Calculated properties

With HSE06 hybrid DFT, we obtain for the •Si≡Si3 defect near the SiO2/Si(001) interface (0.7 Å into the Si from interface 2, total charge 0, reaction: Si• + H2 → Si-H + H) (remark: one path at one site in one model; the released atom ends up bonded, not free; an end point may not be fully relaxed; the path dips below its end; this method missed its lab check) an energy of the final state relative to the neutral dangling bond alone and H2 in the gas of 0.16 eV.